DFT results

α-alumina (R-3c), Ni in an interstitial position, charge +1, spin 1/2, about Ci symmetry, nucleus: Al with 6 O at 1.84 to 2.01 Å and 1 Ni at 2.18 Å, 2.18 Å from the atom with the most spin, mean of 2 alike; r²SCAN on HSE06 geometries; ²⁷Al nuclear quadrupole coupling constant (NQCC) -5.05 MHz; net spin within the atom's Voronoi cell -0.007 electrons
wurtzite AlN (P63mc), Mg on Al's site next to O on N's site, charge +1, spin 1/2, about Cs symmetry, nucleus: Al with 4 N at 1.87 to 1.91 Å, 1.91 Å from the atom with the most spin, mean of 2 alike; r²SCAN on HSE06 geometries; ²⁷Al nuclear quadrupole coupling constant (NQCC) 4.84 MHz; net spin within the atom's Voronoi cell -0.004 electrons